nickel zinc oxide (Ni4ZnO5) (Immm, #71), (001)-oriented surface, 14.6 Å thick film | HSE (remark: not the ground state) | highest spin moment of any atom: 1.755 μB
scandium gallium nitride (ScGa2N3) (Cmc21, #36), (110)-oriented surface, 9.7 Å thick film | HSE | electron affinity χ: 2.14 eV